First-principles data

Within ωB97M-V/SMD//B3LYP-D4 with no outer waters, the aqueous complexation reaction [TiF$_2$(H$_2$O)$_4$]⁺ + F⁻ = [TiF$_3$(H$_2$O)$_3$]⁰ + H$_2$O (remark: this method missed its lab check; the method's mean absolute error on like measurements is 8.1 log units) is found to have a log10 of the binding constant at 25 °C of 16.6 and a standard Gibbs energy of reaction at 25 °C of -94.9 kJ/mol.

a lone Al adatom at a square-microfaceted A step on Ru(0001) was studied in transition-state theory on r2SCAN+rVV10 with PBEsol's prefactor (remark: this method missed its lab check on barriers; the slab's magnetism may be an artefact), where its rate per path of hopping along the step's foot (25 °C) equals 21 s⁻¹, its rate per path of hopping along the step's foot (100 °C) equals 4200 s⁻¹, its rate per path of hopping along the step's foot (250 °C) equals 1.8e+06 s⁻¹ and its rate per path of hopping along the step's foot (400 °C) equals 5.2e+07 s⁻¹.

Within transition-state theory on RPBE//r2SCAN+rVV10, the reaction O-SnBr3* + H2O → O-SnBr2(OH)* + HBr (co-reactant's ligand exchange; following O-H* + SnBr4 → O-SnBr3* + HBr; the grafted Sn is bonded to two O of the surface) on amorphous InGaZnO$_4$ with 6.9 OH/nm² (in-plane supercell area 1.16 nm²) (remark: r2SCAN+rVV10 missed its lab check on barriers; a lower path may exist; one patch of a glass that a learned potential made; the barrier may be largely the molecule's release from another site; the products lie above the transition state; the saddle may be that of another motion) is found to have a log10 of the rate of crossing the barrier in s⁻¹ (from the gas at 1 Torr, per free site, 100 °C) of -14.6, a log10 of the rate of crossing the barrier in s⁻¹ (from the gas at 1 Torr, per free site, 200 °C) of -10.9, a log10 of the rate of crossing the barrier in s⁻¹ (from the gas at 1 Torr, per free site, 300 °C) of -8.4, a log10 of the rate of crossing the barrier in s⁻¹ (from the gas at 1 Torr, per free site, 400 °C) of -6.7, a log10 of the rate constant of crossing the barrier in s⁻¹ (from the adsorbed state, 100 °C) of -5.9 and a log10 of the rate constant of crossing the barrier in s⁻¹ (from the adsorbed state, 200 °C) of -1.6.

In-doped wurtzite AlN with In on 8.33% of cation sites ((0001) epitaxial film, +3% biaxial strain, alloy modeled by one Al$_{44}$In$_4$N$_{48}$ SQS) was studied in GGA-PBEsol (remark: not checked against measurements), where its lattice constant a equals 3.241 Å and its lattice constant c equals 4.947 Å.

Within r2SCAN + Boltzmann transport with a constant relaxation time, Y$_3$Cu$_4$Si$_4$ in Immm, #71 (r2SCAN-optimized geometry with lattice parameters a < b < c) (remark: this method missed its lab check on Hall coefficients for a constant mean free path; so anisotropic that a polycrystal's value can lie far from the mean) is found to have an ordinary weak-field Hall coefficient at 295 K (negative if electron-like) (field along a) of 3.92 ×10⁻¹⁰ m³/C, an ordinary weak-field Hall coefficient at 295 K (negative if electron-like) (field along b) of 0.683 ×10⁻¹⁰ m³/C, an ordinary weak-field Hall coefficient at 295 K (negative if electron-like) (field along c) of 9.58 ×10⁻¹⁰ m³/C and an ordinary weak-field Hall coefficient at 295 K (negative if electron-like) (averaged over directions) of 4.73 ×10⁻¹⁰ m³/C.

Nb on W's site in W in Im-3m was studied in GGA-PBEsol (remark: this method missed its lab check), where its isotropic principal value of the elastic dipole (positive if it expands the crystal) equals 3.0 eV.

Co at an interstitial site in corundum (Al$_2$O$_3$) (spin-polarized, total moment 2 μB at charge state +1 and 1 μB at charge state 0) was studied in r2SCAN meta-GGA (remark: one charge is never the lowest (negative U); from an extrapolated curve; such values missed their lab check), where its relaxation energy (charge 0, from the geometry of charge +1) equals 2.40 eV and its Huang Rhys factor (charge 0, from the geometry of charge +1) equals 70.

Within DD-PBE0 on HSE06 geometries, a Ga–N defect pair (Ga$_{\mathrm{Si}}$–N$_{\mathrm{O}}$) in alpha-quartz SiO$_2$ (charge +1, spin 1/2, about C1 symmetry, nucleus: Si with 4 O at 1.58 to 1.73 Å, 2.83 Å from the atom with the most spin) is found to have a net spin on the atom (in its Voronoi cell) of 0.003 electrons.